First-principles data

Formula & Space group & Case & measured & Theory & Remark & Result \\
\hline
TiGeSi & #15 & +1% axial strain in the [001] direction & - & MACE-MPA-0 (machine-learned potential) & - & atomic volume 15.1 Å³/atom \\
Zr3CN2 & #164 & (11-20)-plane biaxial strain: +1.5%, cell clamped out of plane & - & PET-OMat-S (machine-learned potential) & - & strain energy 9.268 meV atom⁻¹; mean in-plane stress (negative in compression) 7.693 GPa \\
NbSi4C5 & #160 & - & - & PET-MAD-S 1.6 (machine-learned potential) & - & frequency of the lowest Γ-point optical mode (negative values denote imaginary frequencies) 101.8 1/cm \\
Ni2Ti2N3F3 & R3 & -2% biaxial strain in the (0001) plane & - & PBE & doubtful: the gap is so narrow that the bands may be inverted & directionally averaged hole effective mass (harmonic mean) 4.412 m_e \\
ordered Ga0.6Al0.4As & #44 & - & Ga0.6Al0.4As (alloy, F-43m): band gap = 1.92 eV (film, 296 K, band-edge photoluminescence peak energy, composition by AES) & HSE06@PBE & - & theoretical bandgap energy 1.76 eV \\
Sn2GeMgO4 & - & sheet & - & MACE-MPA-0 (machine-learned potential) & - & frequency of the lowest Γ-point optical mode (negative values denote imaginary frequencies) -88.21 1/cm \\
TiBiFe2O6 & #146 & - & - & LAK & - & N(E) within ~0.2 eV of E_F 0.709 states/eV per atom; maximum local spin moment 3.852 μB \\
tungsten disilicide & #225 & - & - & LDA & doubtful & avg. Fermi velocity v_F 4.750 10⁵ m/s \\
lanthanum scandate & #194 & +3% axial strain in the [0001] direction & - & PBEsol & - & average transverse strain -0.910 % \\
Y3Pd4 & #148 & +3% axial strain in the [0001] direction & - & MEAM (force field) & - & strain energy 8.861 meV atom⁻¹; applied uniaxial stress (σ > 0 for tension) 4.586 GPa \\
TiMoC & #156 & - & - & PBE & - & N(E) within ~0.2 eV of E_F 0.632 states/eV per atom; avg. Fermi velocity v_F 1.996 10⁵ m/s \\
GeSi5 & I-4m2 & -2.25% biaxial strain in the (001) plane & - & PBE & - & theoretical direct band gap 0.708 eV \\
CaCd2P2 & #164 & at p = 6 GPa & - & PBEsol & - & frequency of the lowest Γ-point optical mode (negative values denote imaginary frequencies) 88.78 1/cm \\
LaB2 & #139 & in the LaC2 lattice & - & PET-OMat-S (machine-learned potential) & without LO-TO splitting & highest Γ-point phonon frequency 1168 1/cm \\
ordered W0.5Mo0.5O3 & - & free-standing 2D crystal, biaxially strained in plane by -1.5% & - & PBEsol+U & doubtful & ionisation energy 7.85 eV \\
zincblende Si0.5Ge0.5 & - & - & - & PBEsol & - & theoretical direct band gap 1.640 eV \\
Ti3Al5 & #47 & - & - & EAM (force field) & - & atomic volume 17.2 Å³/atom \\
NiCu2 & Fm-3m & - & - & PBEsol & - & density 7.866 g/cc; nearest-neighbor distance averaged over all atoms 2.335 angstrom; a 5.393 angstrom; mean bond length between the Cu site and its 4 nearest neighbours 2.335 angstrom \\
2H-tungsten diselenide & - & at p = 4 GPa & WSe2 (P63/mmc) at ambient pressure: band gap = 1.2 eV (indirect) & HSE06@PBE & - & theoretical bandgap energy 1.14 eV \\
ordered Si0.25Ge0.75 & #115 & +3.6% biaxial strain parallel to (001) & - & LDA & without LO-TO splitting & highest Γ-point phonon frequency 382 1/cm \\
tin monoselenide & - & free-standing 2D crystal & - & HSE03 & doubtful: the k-points may have missed a band edge, or a crossing of bands & ionisation energy 4.34 eV \\
TiSnGe2O8 & #65 & - & - & PBEsol & - & transverse elastic wave velocity in the polycrystal 4.398 km/s; elastic Debye temperature θ_D 669.1 K \\
Ti2MoPtSi4 & #6 & - & - & PBEsol & - & shortest Si–neighbor distance in the first coordination shell 2.429 angstrom; distance from Si to its farthest first-shell neighbor 2.836 angstrom \\
In2Ga3AlAs6 & #8 & +2% axial strain in the [100] direction & - & PET-OMat-S (machine-learned potential) & - & strain energy 3.074 meV atom⁻¹; applied uniaxial stress (σ > 0 for tension) 1.925 GPa \\
indium monosulfide & #186 & - & InS (Pnnm): formation enthalpy = -138.1 kJ/mol (298.15 K) & LDA & - & formation energy -0.41 eV atom⁻¹ \\
BaSrHfPbO6 & #47 & in the BaSrHfTiO6 lattice & - & PBEsol & doubtful & electron effective mass m* 0.35 m_e \\
Be3Sn & P-6m2 & - & - & PBEsol & - & atomic volume 14.1 Å³/atom \\
BiInTe3 & - & free-standing 2D crystal & - & LDA & doubtful & EA 4.75 eV \\
Sc2InGaSe6 & #146 & +2% biaxial strain parallel to (0001) & - & PBEsol & - & strain energy 6.096 meV atom⁻¹; mean in-plane stress (negative in compression) 2.097 GPa \\
Ag2TaNbO6 & #146 & +1.2% biaxial strain parallel to (0001) & - & PET-MAD-S 1.6 (machine-learned potential) & - & strain energy 2.670 meV atom⁻¹; mean in-plane stress (negative in compression) 2.877 GPa \\
ordered Hf0.5Ti0.5N & #123 & (001)-plane biaxial strain: +2%, cell clamped out of plane & - & PBEsol & - & frequency of the lowest Γ-point optical mode (negative values denote imaginary frequencies) 195.4 1/cm \\
Ni2CuSn & #123 & ordering with P4/mmm symmetry, 33% of pairs unlike & - & PET-OMat-S (machine-learned potential) & - & energy relative to the Fm-3m ordering 100.7 meV atom⁻¹ \\